DFT results

Compound & Symmetry & Method & Average Mg-site bond length (12 nearest neighbors) [Å] \\
\hline
Mg2PdPtH8 & C2/m & r2SCAN meta-GGA & 2.457 \\
MgSn$_{2}$ & C2/m & r2SCAN meta-GGA & 3.242 \\